{"compound": "amorphous Ga2O3", "system": "reaction Ga-O + HF → Ga-F + H-O of one molecule with one Ga-O bond, at one 1.84 Å bond picked for a low transition state, with the attacked Ga bonded to 4 O, and the leaving O to 3 Ga at angles of 94° and 118° to the bond", "method": "r2SCAN+rVV10", "remark": "not checked against measurements; a learned potential made the glass; the search is unsure in glasses with a metal", "initial-state energy (molecule next to the bond) referenced to the free gas and the bare glass [eV]": -0.52}